Computed values

am-InGaZnO$_4$, In atom (neighbours O at 2.15, 2.15, 2.19, 2.19, 2.23 and 2.24 Å; nearest metal Ga at 2.96 Å; 4.83 Å from the defect) at an O vacancy (charge +1; the missing O was bonded to 1 In, 1 Ga and 1 Zn; nearest metals Ga at 1.7 Å, Zn at 2.1 Å, In at 2.2 Å, Zn at 2.8 Å and Zn at 3.0 Å); DFT-r2SCAN (remark: a learned potential made the glass; this form is never the stable one in HSE06); net s spin on the atom (in its PAW sphere) 0.001 electrons; net p spin on the atom (in its PAW sphere) 0.001 electrons; net d spin on the atom (in its PAW sphere) 0.001 electrons